Crystal, System, Method, Remark, Result
"Al(OH)₂(H₂O)–NHAl(OH)₂(H₂O) + H2O (aqueous Al–N cleavage, AlN cluster model)", "neat H₂O, hydrolytic route, 3 added explicit H₂O", PBE0-D3(BJ)/SMD//B3LYP-D4, "this method missed its lab check; the change with temperature is unreliable; the metal has fewer neighbors than in many solids, so may react far more easily than its film; the metal may hold too few waters; ωB97M-V's barriers on metals are below measured ones; forms with a further bridge, which can be much lower, were left out", log10 of the pseudo-first-order Eyring rate constant per bond in s⁻¹ at 80 °C in pure water 5.2; log10 of the pseudo-first-order Eyring rate constant per bond in s⁻¹ at 160 °C in pure water 5.0
"TaO(OH)₂–OTaO(OH)₂ + H2O (aqueous Ta–O cleavage, Ta₂O₅ cluster model)", "neat H₂O, hydrolytic route, 6 added explicit H₂O", LC-ωPBE-D3(BJ)/SMD//B3LYP-D4, "this method missed its lab check; the change with temperature is unreliable; the metal has fewer neighbors than in many solids, so may react far more easily than its film; the metal may hold too few waters; ωB97M-V's barriers on metals are below measured ones; forms with a further bridge, which can be much lower, were left out", log10 of the pseudo-first-order Eyring rate constant per bond in s⁻¹ at 80 °C in pure water 3.0; log10 of the pseudo-first-order Eyring rate constant per bond in s⁻¹ at 160 °C in pure water 4.7
Si-C bond breaking by OH⁻ in the water-solvated Si(OH)₃-CH₃ cluster model of a low-permittivity organosilicate, "associative pathway, 6 additional explicit waters, etchant concentration 1 mol/L", LC-ωPBE-D3(BJ)/SMD//B3LYP-D4, "this method missed its lab check; the change with temperature is unreliable; B3LYP-D4 and ωB97M-V disagree, so the saddle may be misplaced", base-10 logarithm of the per-bond Eyring rate in s⁻¹ at 80 °C and an etchant concentration of 1 mol L⁻¹ -9.6
the aqueous cleavage of the Si-Si bond of SiHF2-SiH3 (a cluster model of silicon) by HF2⁻ with NH4⁺, "3 further explicit waters, etchant at 1 mol/L, its parts already together, associative path", ωB97M-V/C-PCM//B3LYP-D4, this method missed its lab check; the change with temperature is unreliable, lg(k/s⁻¹) per bond from Eyring theory at 80 °C and c(preassociated etchant) = 1 mol/L 0.0
"the aqueous cleavage of the Si-O bond of Si(OH)-O at a corner of the cube Si8O12, whose other corners bear H (a cluster model of SiO2) by HF with H3O⁺", "3 further explicit waters, etchant at 1 mol/L, its parts already together, associative path", LC-ωPBE-D3(BJ)/SMD//B3LYP-D4, this method missed its lab check; the change with temperature is unreliable, lg(k/s⁻¹) per bond from Eyring theory at 80 °C and c(preassociated etchant) = 1 mol/L -0.3
"aqueous Si(OH)₂F-OSi(OH)₃ + HF reaction (Si–O cleavage, SiO₂ cluster model)", "associative pathway, 6 additional explicit waters, etchant concentration 1 mol/L", r2SCAN-D4/SMD//B3LYP-D4, this method missed its lab check; the change with temperature is unreliable, base-10 logarithm of the per-bond Eyring rate in s⁻¹ at 80 °C and an etchant concentration of 1 mol L⁻¹ 7.1
Si–N bond cleavage in SiF₃-NHCH₃ (a cluster model of SiCN) by HF₂⁻ in aqueous solution, "associative pathway, 3 additional explicit waters, etchant concentration 1 mol/L", LC-ωPBE-D3(BJ)/SMD//B3LYP-D4, this method missed its lab check; the change with temperature is unreliable; ωB97M-V's Si-N barriers are far below those from measured etch rates, base-10 logarithm of the per-bond Eyring rate in s⁻¹ at 80 °C and an etchant concentration of 1 mol L⁻¹ 3.3
O–O-preserving pathway for W–N cleavage by H₂O₂(aq) in a WO₂(OH)-NHWO₂OH cluster representing the oxidized surface of tungsten nitride, "1 M etchant, 3 more waters treated explicitly, bond from the metal to the incoming group forms first", r2SCAN-D4/SMD//B3LYP-D4, "this method missed its lab check; the change with temperature is unreliable; the metal has fewer neighbors than in many solids, so may react far more easily than its film; the metal may hold too few waters; ωB97M-V's barriers on metals are below measured ones; forms with a further bridge, which can be much lower, were left out", base-10 logarithm of the per-bond Eyring rate in s⁻¹ at 80 °C and an etchant concentration of 1 mol L⁻¹ 8.8